DFT results

Q: What does BEEF-vdW give for Hf2SeS (Imma)?
A: The average DOS within approximately ±0.2 eV of the Fermi level is 0.438 states/eV per atom, the modulus of rigidity (Hill average) is 47.80 GPa, the VRH-averaged elastic modulus E is 115.7 GPa, the Voigt-Reuss-Hill Poisson ratio ν_VRH is 0.210, the polycrystalline longitudinal sound velocity is 3.597 km s⁻¹ and the vt (polycrystal) is 2.179 km s⁻¹.

Task: estimate the r2SCAN result for V2LuLaO8 (I-4m2) (remark: doubtful).
Answer: hole conductivity effective mass (directional harmonic mean) 1.641 m₀

Task: estimate the HSE06 result for HgZnZr2Sc8 (I4/mmm) (uniaxial strain ε = -1% along [110]).
Answer: average DOS within approximately ±0.4 eV of the Fermi level 0.967 states/eV per atom, strain-induced change in total energy 0.703 meV atom⁻¹ and applied uniaxial stress (σ > 0 for tension) -0.761 GPa

Q: What does PBEsol+D3(BJ) give for MgGeAsP (I212121)?
A: The V/N is 22.7 Å³/atom.

Q: What does HISS give for Sc4C3 (I-43d)?
A: The V/N is 13.2 Å³/atom.

Q: What does PET-OMAD-S (machine-learned potential) give for Ti2NbHfN4 (I4/mmm)?
A: The compression modulus is 275 GPa.

Task: estimate the HSE06 result for Cu2MgSiS2Te2 (Fmm2).
Answer: E_form -0.58 eV per atom

Q: What does r2SCAN give for ZnMoO4 (I41/a)?
A: The hole conductivity effective mass (directional harmonic mean) is 3.014 m₀.

Task: estimate the HSE06+D3(BJ) result for Hf3Se4Te2 (P3m1).
Answer: E_form -1.34 eV per atom

Q: What does HSEsol give for AlAuZr (P63mc)?
A: The calculated energy band gap is 0.00 eV.

Q: What does r2SCAN give for In3Ga3Sb2P4 (Cm) (-1.6% biaxial strain in the (001) plane)?
A: The lowest optical phonon frequency at Γ (imaginary shown as negative) is 31.64 cm-1.

Task: estimate the LDA result for Y2RhAuAl4 (Amm2) (remark: doubtful: it includes the strain energy of another functional's geometry).
Answer: E_form -0.80 eV per atom